CoSn in C2/m by r2SCAN => DOS(EF) (with SOC) 0.44 per eV per atom
Ga7AuLa2 in P-4m2, No. 115 by r2SCAN => reflectance at a wavelength of 450 nm 61 %, reflectance at a wavelength of 550 nm 62 %, reflectance at a wavelength of 633 nm 62 %, reflectance at a wavelength of 650 nm 62 %
double perovskite WMnCa2O6 by r²SCAN+U => Pugh's ductility index (B/G) 2.08, longitudinal wave velocity 6.45 km/s, sound velocity vT (shear mode) 3.49 km/s, average elastic wave velocity vm 3.89 km/s, Debye temp. 506 K, lower limit of lattice thermal conductivity 1.4 W/(m K)
CoPbNa2O4 in I-4, No. 82 by r²SCAN+U => basal-plane hole effective mass 2.2 m_0, effective mass of holes in the c direction 27 m_0
titanium pyroarsenate in C2/c, No. 15 by r2SCAN => Pugh's ductility index (B/G) 1.65, longitudinal wave velocity 6.39 km/s, sound velocity vT (shear mode) 3.70 km/s, average elastic wave velocity vm 4.10 km/s, Debye temp. 525 K, lower limit of lattice thermal conductivity 1.4 W/(m K)
W4AlSe8 in F-43m, No. 216 by HSE06 => calculated smallest direct gap 0.98 eV
ZrHg3S2F6 in P-3m1, No. 164 by r2SCAN => energy above hull (E_hull) 0.0 meV per atom, cohesion energy 3.80 eV atom⁻¹, calculated density 6.34 g/cm³, formation energy per atom including spin-orbit coupling -2.280 eV atom⁻¹
TlHfSe2F in P21/m by HSE06 => calculated smallest direct gap 1.85 eV, calculated band gap in the presence of spin-orbit coupling 1.75 eV, calculated lowest direct bandgap including spin-orbit interaction 1.77 eV